DFT results

We ran r²SCAN+rVV10 on a surface In atom (bonded to 5 O; 0.9 Å below the surface's top heavy atom; one of 12 alike) of bare (111) surface of cubic bixbyite In2O3 and found that its shortest bond length In-O is 2.10 Å and its longest bond length In-O is 2.31 Å.

We ran r²SCAN+rVV10 on a surface In atom (bonded to 4 O, and to Cl of the adsorbate; 1.1 Å below the adsorbate-free surface's top heavy atom) beside intact adsorbed ZnCl2 on clean surface of InGaZnO4 in the amorphous phase (adsorbed at an areal density of 0.86/nm²) (remark: one small patch, and a learned potential made the glass) and found that its shortest bond length In-O is 1.97 Å, its longest bond length In-O is 2.37 Å and its bond length In-Cl (to the adsorbate) is 2.61 Å.